When intermetallic BaZn2Sn3 in #191 is calculated with GGA-PBEsol, the ρ0λ along c is 9.964 10⁻¹⁶ Ω m², the Poisson's ratio (Hill) is 0.381, the polycrystalline P-wave velocity is 3.084 km s⁻¹, the transverse sound velocity vt of the polycrystalline aggregate is 1.351 km s⁻¹ and the elastic Debye temperature θD is 153.5 K.

We ran r²SCAN on BaGeO3 in P212121 and found that its average electronic part of the relative permittivity is 3.074 and its zero-frequency electronic refractive index (directional average) is 1.753. When BaGeO3 (hexagonal) is measured, the refractive index is 1.726 (at 589 nm, greatest principal value).

We ran GGA-PBEsol on AgLi4NBr2 in #166 (on the lattice of NaLi4NBr2) and found that its calculated smallest direct gap is 0.603 eV.

We ran LAK on Ag2Au2SnPbO4 in #5 (remark: doubtful: it includes the strain energy of another functional's geometry) and found that its mixing enthalpy with respect to C2/c AgAuPbO2 and C2/c AgAuSnO2 is -3.983 meV atom⁻¹.

When RbTlCuAuI4 in #5 (-0.5% uniaxial strain along [100]) is calculated with HSE12s (remark: doubtful: the k-points may have missed a band edge, or a crossing of bands), the calculated smallest direct gap is 3.845 eV.

We ran r2SCAN+D3(BJ) on Sc4Se3SCl4 in #42 (-1% biaxial strain in the (001) plane) and found that its strain-induced change in total energy is 2.061 meV atom⁻¹ and its avg. in-plane stress (+ = tension) is -1.395 GPa.

We ran HSE06 on lanthanum gold telluride (LaAuTe2) in #58 and found that its formation energy per atom is -1.15 eV atom⁻¹.

We ran HSE06+D3(BJ) on InAsS3 in #36 and found that its calculated smallest direct gap is 2.007 eV and its hole effective mass (harmonic mean over directions) is 0.574 m_e.

We ran r2SCAN+rVV10 on intermetallic NbRu2Ni in #123 and found that its mean atomic volume is 13.6 Å³/atom.

We ran GGA-PBEsol on intermetallic La2ScCu in #99 and found that its ρ0λ along c is 14.27 10⁻¹⁶ Ω m².

We ran PET-OMat-S (machine-learned potential) on indium gold antimonide (InAu2Sb) in #166 (+1.6% uniaxial strain along [1-100]) (remark: doubtful: it relaxed to a cell whose proportions differ from the given one's by over 8%; without LO-TO splitting) and found that its highest phonon wavenumber at q = 0 (without LO–TO splitting) is 102 cm^-1.

We ran PET-OMAD-S (machine-learned potential) on ordered Si0.5Sn0.5 in #115 and found that its mean atomic volume is 26.7 Å³/atom.

When ordered Ga0.8Al0.2P0.2As0.8 in #160 (-2.25% biaxial strain in the (0001) plane, other dimensions held) is calculated with HSEsol, the calculated smallest direct gap is 1.776 eV.

We ran vdW-DF-cx on ZnTl2 in I4/mcm and found that its B0 is 42 GPa.

We ran SevenNet-l3i5 (machine-learned potential) on gallium germanide (GaGe5) in #187 and found that its mean atomic volume is 19.5 Å³/atom.

When barium hexafluorostannate in #166 is calculated with HSE06, the calculated band gap is 7.51 eV.